Calculated properties

HfTe4(110) [P4/mcc], 9.2 Å thin film by WC (remark: doubtful: it includes the strain energy of another functional's geometry) -> specific surface energy 0.21 J m-2
NbMoSn2S8 [Pmm2] by DFT-HSE06 -> density of states within about 0.4 eV of the Fermi energy 0.276 states/eV per atom
ZnTeO3 [Pnma] by DFT-PBEsol -> G_H 48.71 GPa, Young's modulus (Voigt–Reuss–Hill average) 126.5 GPa, Poisson's ratio (Hill) 0.298, v_L (polycrystal) 5.014 km s⁻¹, transverse elastic wave velocity in the polycrystal 2.690 km s⁻¹, Debye temperature from elastic constants 391.8 K
ScRhGa5 [P4/mmm] by HSE03 -> density of states within about 0.4 eV of the Fermi energy 0.256 states/eV per atom
TiPtCu4 [F-43m], substitutional hafnium impurity at the titanium site, 1 in every 4 substituted by DFT-HSE06 -> density of states within about 0.4 eV of the Fermi energy 0.312 states/eV per atom
Ba2Bi2Se5 [P-3m1], neutral selenium vacancy (next to 3 Bi), 36-atom supercell, elemental reference states by HSE06+D3(BJ) (remark: doubtful: it includes the strain energy of another functional's geometry) -> ΔE_f 2.30 eV
FrHO [Cmc21] by DFT-HSE06 -> cell parameter a 4.498 Å, b-axis lattice constant 12.08 Å, unit-cell parameter c 4.630 Å, calculated density 6.338 g/cm³, average nearest-neighbor distance 1.676 Å, mean interatomic distance between francium and its 11 nearest neighbouring atoms 3.296 Å
SrPt3Al2 [P6/mmm] by LAK -> density of states within about 0.4 eV of the Fermi energy 0.285 states/eV per atom